Simulation summary

As monovacancy near the interface of HfO2-capped, Ga-terminated GaAs(001), 4.7 Å into the GaAs from interface 1, the upper cation-terminated (001) face of GaAs against HfO2, site bonded to 4 Ga by TASK (remark: one site in one model; shallow levels aren't counted; the defect moves or rebonds away from this site) -> energetically favoured charge state with EF at the top of the GaAs valence band 1 e, favored charge state under n-type-limit conditions, EF = EC of GaAs -3 e
short-circuited metal-insulator-metal stack (metal: Pt(111), insulator: wurtzite Al0.67Sc0.33N(0001)), 8 cation planes thick, ordered alloy with zigzag chains of the rarer cation, fcc Pt strained to fit the film, single domain, with 1/3 O added for each outermost cation at its top interface, polarized toward the top interface, planes counted from the interface that the polarization points away from by r²SCAN+rVV10 (remark: not checked against measurements; an interface reacted) -> LDOS at EF (cation plane 7) 0.0018 per eV per cation, LDOS at EF (cation plane 8) 0.029 per eV per cation
pristine Ru(0001) slab, band of the skeletal bend at N bonded to two C and two Ru (mixed with the Ru-C stretch of CH2 bonded to N and Ru; one mode per cell) at the reacting site after the step NMe2* → MeN=CH2* + H* (earlier: NMe2 is adsorbed alone), simulation cell of 1.0 nm² by r²SCAN+rVV10 (remark: such values missed their lab check in r2SCAN+rVV10; the product may have lower forms) -> harmonic wavenumber 581 cm-1, harmonic frequency ω of the deuterated analog (D for H) 502 cm-1
the gas-phase abstraction MoO2(acac)2 + OH → MoO2(CH3C(O)CHC(CH2)O)(acac) + H2O, acac: acetylacetonate by ωB97X-D3(BJ) -> C–H interatomic distance for the bond that reacts in the first reactant 1.10 angstrom, MBO of the reacting C–H bond in reactant 1 0.95, q_Hirshfeld(Mo) in the first reactant 0.93 e, Hirshfeld charge q(C) at the first reactant's reaction site -0.11 e